Computed values

Crystal  Space group  Case  Theory  Remark  Harmonic wavenumber (64-site cell, one k-point) [cm-1]
diamond cubic silicon  Fd$\bar{3}$m, cubic  C$_\text{i}$-F$_\text{i}$, charge -1, Cs symmetry, local vibrational mode: the 3rd highest of 3 found about its light atoms, mainly a stretch of Si-F  HSE06 at r2SCAN's lattice  further local modes may be missing  702